Calculated properties

formula  symmetry  case  method  remark  result  experimental value
Ra2ZnTeO6  Fm-3m  -  hybrid DFT (HSE06)  -  theoretical Eg (direct) 2.38 eV; bandgap calculated with spin–orbit coupling (SOC) 2.37 eV; density 8.71 g/cm³; E_compound − E_competing phases 5 meV/atom  -
Ag2CdGeTe4  I-42m  -  r2SCAN+rVV10  without spin-orbit coupling  theoretical Eg 0.1 eV  -
Cu2BeHfTe4  I-4  no spin  hybrid DFT (HSE06)  -  theoretical Eg (direct) 2.09 eV; density 6.27 g/cm³  -
Ag2ZnSiS4  Pc  -  the study of doping limits (r2SCAN, against HSE06's band edges)  -  p-type doping limit above the VBM 0.30 eV; n-type doping limit below the conduction band minimum 1.17 eV; min(n-type doping limit below CBM, p-type doping limit above VBM) 0.30 eV  -
GeSi3  R-3m  (0001) facet  DFT (r2SCAN)  -  surface energy γ 1.5 J/m^2  -
TiV4W8Hg2  C2/m  -  DFT-PBEsol  -  average volume per atom 16 Å^3/atom  -
SnSe2  P-1  (0 1 0) facet  r2SCAN+rVV10  -  surface energy γ 0.2 J/m^2  -
K6Mo2O9  Fm-3m  -  r2SCANh  -  theoretical Eg 3.0 eV  -
Ge2Ru3O10  Cmmm  -  DFT (r2SCAN)  -  average volume per atom 10 Å^3/atom  -
beta-InSe  P6_3/mmc  -  r2SCAN+rVV10  -  density 5.47 g/cm³; E_compound − E_competing phases -42 meV/atom; cohesive energy per atom 3.32 eV atom⁻¹  density = 5.55 g/cm³ (hexagonal)
Ac2GaN3  C2/c  -  G0W0 from r2SCAN  -  bandgap calculated with G0W0 2.69 eV  -
Li2Nb3Ga7O2  Pmma  (0 0 1) facet  DFT (r2SCAN)  -  workfunction 3.4 eV  -
Cs2Au2TiTe4  P4_2/mcm  H in an interstitial position  r2SCAN+rVV10, against HSE06's band edges  -  EC − ED 0.79 eV; EA − EV 0.58 eV; depth of the deepest CTL from the closest band edge 0.58 eV; E_f(H_i⁺, EF = E_VBM) 1.48 eV  -
Sr3Ce4O9  C2/m  -  hybrid DFT (HSE06)  -  theoretical Eg 2.0 eV  -
Na2LiBa4AgTe4F4  P-4m2  (1 0 4) facet  r2SCAN+rVV10  -  surface energy γ 0.5 J/m^2  -
antiperovskite La3InO  Pm-3m  (1 0 0) facet  r2SCAN+rVV10  -  surface energy γ 1.1 J/m^2  -